r2SCAN+U gives SrMnF5 (C2/c, monoclinic) an electron effective mass m* of 8.50 m_0.
r2SCAN+rVV10 predicts that CsCuMgS2 (Cmme) has an electron effective mass m* of 0.43 m_0.
r2SCAN predicts that NaLa3GeS7 (P6_3, hexagonal) has an electron effective mass m* of 1.20 m_0.
r2SCAN+rVV10 predicts that Fr3PaSe4 (Cmmm, orthorhombic) has an electron effective mass m* of 6.50 m_0.
r2SCAN gives Ba2ThRuO6 (C2/m, monoclinic) an electron effective mass m* of 16.00 m_0.
r2SCAN gives Tl2AgInF6 (Fm-3m, cubic) an electron effective mass m* of 0.65 m_0.
r2SCAN+U predicts that Mn2SiO4 (Pnma, orthorhombic) has an electron effective mass m* of 0.44 m_0.
r2SCAN+rVV10 predicts that rock-salt RbI (Fm-3m, cubic) has an electron effective mass m* of 0.35 m_0. When it is measured, the electron mass is 0.72 m_e (polaron mass, low temperature, cyclotron resonance).